Calculated properties

formula  symmetry  system  theory  remark  result
Pd2Ge3(001) surface  No. 62  9.5 Å film  r2SCAN+SOC  -  work function 4.6 eV
InIrNb(10-10) surface  No. 189  20.0 Å film  r2SCAN+D3(BJ)+SOC  doubtful: it includes the strain energy of another functional's geometry  surface energy 2.5 J/m2
Co3C2Se2O10  No. 12  substitutional Fe impurity at the Co site (site 1 of 2), 1 in 6  r²SCAN  -  net spin moment of the cell 19 μB; largest spin moment on one atom 3.532 μB
In2Au2Sn  P-3m1  -  LDA  doubtful: it includes the strain energy of another functional's geometry  formation energy -0.1 eV/atom
Ba2CuSi2O7  P-421m  Bi substituting for Si, 1 in 8  PBEsol+DMFT  -  largest lasting moment of a d shell in the paramagnet 0.969 μB; largest instantaneous moment of a d shell 0.990 μB
In2Ga3P4As  Cm  (010) surface, 6.0 Å film  HSE06  -  mean distance to the nearest neighbour 2.398 Å; distance between the film's outermost nuclei 4.695 Å; shortest distance between two atoms 2.323 Å
Cd3HgZn2Te6  P3m1  neutral Cu interstitial, 36-atom cell  HSE06  -  computed gap between filled and empty levels 0.000 eV
Mg4In5Ga  P4/mmm  -  r²SCAN  -  lattice constant a 3.224 Å; lattice constant c 21.69 Å; density 5.459 g/cm³; mean distance to the nearest neighbour 3.137 Å; shortest distance between two atoms 3.083 Å